First-principles data

Calculations on La3PtSi2 (Pnma) with DFT-r2SCAN yield an average Bader volume per La atom of 25.2 Å³, an average Bader volume per Pt atom of 26.7 Å³ and an average Bader volume per Si atom of 29.5 Å³. Calculations on Y3GaC (Imma) with DFT-r2SCAN yield an unscreened plasma frequency of 1.07 eV, an rms band velocity at the Fermi level of 3.85 ×10⁵ m/s, a bulk resistivity × electron mean free path of 172 ×10⁻¹⁶ Ω m², a min. plasma freq. of 1.01 eV, a max. plasma freq. of 1.16 eV and a resistivity scaling figure of merit ρλ for the best axis of 145 ×10⁻¹⁶ Ω m². Calculations on LaNi2In2 (C2/m) with DFT-r2SCAN yield a hyperbolic bandwidth of 0.00 eV and an average interband ε₂ between 800 and 2500 nm of 32. Calculations on starkeyite (MgSO4·4H2O) with r2SCAN+rVV10 yield a NN H–O separation of 0.97 angstrom, a NN S–O separation of 1.47 angstrom and a NN Mg–O separation of 2.03 angstrom. Calculations on Ba2GaSn3 (Pmm2) with DFT-r2SCAN yield a CIE L* of 73, an a* value of 1, a b* of 4 and a CIE 1976 a,b chroma of 4. Calculations on rubidium pentafluoroaluminate (P4/mmm) with DFT-r2SCAN yield a CBM effective mass of 0.64 m_e. With DFT-HSE06, we obtain for Rb2AgHg2Cl8 (C2/m) a calculated band gap E_g of 1.67 eV. Calculations on Ag3ClF3 (P-1) with DFT-r2SCAN yield a CBM effective mass of 3.70 m_e. Calculations on YZnInTe3 (Cmcm) with r2SCAN+rVV10 yield a formation energy per atom of -0.92 eV/atom. With r2SCAN+U, we obtain for La3PuO6 (R-3) a formation energy per atom of -3.69 eV/atom. With r2SCAN+U, we obtain for plutonium oxyfluoride (P4/nmm) a F 2p orbital occupancy per atom of 5.5 and a VBM-referenced center of mass of the occupied F 2p partial DOS of -6.59 eV. Calculations on La3Te2S (C2/m) with r2SCAN+rVV10 yield a C46 of 26.6 GPa. With r2SCAN+rVV10, we obtain for Li2BaCl4 (I-42d) a NN Li–Cl separation of 2.36 angstrom and a NN Ba–Cl separation of 3.05 angstrom. Calculations on TlCuScCl6 (C2) with r2SCAN+U+rVV10 yield an average volume per atom of 27.0 A^3/atom. With r2SCAN+rVV10, we obtain for Ba2Pd2Bi3 (Cmcm) a CIE L* of 73, an a* value of 0.00, a b* of 6 and a CIE 1976 a,b chroma of 6. With r2SCAN+rVV10, we obtain for Sr2ZnBiSb (P21/m) an average volume per atom of 32.5 A^3/atom. With r2SCAN+rVV10, we obtain for K3LaPu2S6 (C2/m) an average volume per atom of 27.4 A^3/atom. Calculations on ScFeNiGe2 (I-4m2) with DFT-r2SCAN yield a Sc 3d orbital occupancy per atom of 1.9, a band center ε_3d − E_F of occupied Sc states of -2.13 eV, a Fe 3d orbital occupancy per atom of 6.8, a band center ε_3d − E_F of occupied Fe states of -2.73 eV, a Ni 3d orbital occupancy per atom of 8.9 and a band center ε_3d − E_F of occupied Ni states of -2.13 eV. Calculations on Ta2Ni5 (Ibam) with DFT-r2SCAN yield an absorptive part of the interband relative permittivity at 0.5 eV of 64, an absorptive part of the interband relative permittivity at 0.75 eV of 48, an absorptive part of the interband relative permittivity at 1 eV of 49, an absorptive part of the interband relative permittivity at 1.25 eV of 43, an absorptive part of the interband relative permittivity at 1.5 eV of 37 and an absorptive part of the interband relative permittivity at 2 eV of 32. Calculations on Hg4OF6 (P63mc) with DFT-r2SCAN yield a bandgap pressure coefficient α_P of 0.5 meV/GPa, a calculated hydrostatic deformation potential of the gap (dE_g/dlnV) of -0.05 eV, a calculated volume deformation potential of the minimum direct band gap of -0.05 eV and a hydrostatic bulk modulus of 97.2 GPa. With DFT-r2SCAN, we obtain for K2ZnGe2O6 (C2221) an energy offset between the first and second valence bands of 0.05 eV. Calculations on Ca5AuSn4 (P4/mmm) with DFT-r2SCAN yield a density of states at the Fermi level with spin-orbit coupling of 0.36 per eV per atom. Calculations on Nd2AlO3N (I4mm) with DFT-r2SCAN yield an energy offset between the first and second valence bands of 0.00 eV. Calculations on Rb3HgMn2Br9 (P-3m1) with r2SCAN+U+rVV10 shifted to the HSE06 gap yield a zero-frequency electronic refractive index of 1.97, an ε_inf of 3.87, an index of refraction at 589 nm of 2.12, a birefringence in the long-wavelength limit of 0.013, a birefringence (λ = 589 nm) of 0.075 and an energy at which direct absorption first reaches 1 per micrometre of 2.24 eV.